Simulation summary

Crystal; Symmetry; System; Theory; E_f(q = +1, E_F = E_VBM) [eV]; E_f(q = 0, E_F = E_VBM) [eV]
TaRuAs; F-43m, no. 216; S_{As} center, in the growth that favours it most; r²SCAN with HSE06 band edges; 1.07; 2.39